Simulation summary

Within PET-OMAD-S (machine-learned potential), Cd3Zn3S4Se2 in C2 is found to have a mean atomic volume of 22.9 Å³/atom.
Neutral Ni(Mo) (6-fold site) in Mo₉NiSi₆ in C2, no. 5 (32-atom cell) was studied in HSE, where its density of electronic states g(E) within roughly 0.4 eV on either side of the Fermi level equals 0.391 states/eV per atom.
Pb(Li) in LiAg₃Br₄ in I-42m, no. 121 (1 in 4) was studied in LDA (remark: doubtful: it includes the strain energy of another functional's geometry), where its energy of substitution equals 3.40 eV.
Within HSE, Pb(Y) in YB₆ in Pm-3m, no. 221 (1 in 8) is found to have a density of electronic states g(E) within roughly 0.4 eV on either side of the Fermi level of 0.110 states/eV per atom.
The (100) surface plane of β-PtO₂ in Pnnm, no. 58 (6.7 Å film) was studied in LDA, where its vacuum work function equals 6.98 eV.
Within MS1, a neutral Bi vacancy in BiSb2Te4 in R-3m (28-atom cell, from the pure elements) (remark: doubtful: it includes the strain energy of another functional's geometry) is found to have a formation energy E_f of -0.50 eV.
Within r²SCAN, Zn(Ga) (site 2 of 3) in In₃Ga₃AlAs₇ in Cm, no. 8 (1 in 9) (remark: doubtful) is found to have an energy of substitution of 0.70 eV.
Within v2-sregTM, the (10-10) surface of Ru2Ir in P-3m1 (4.7 Å film) (remark: doubtful) is found to have a density of electronic states g(E) within roughly 0.2 eV on either side of the Fermi level of 1.324 states/eV per atom.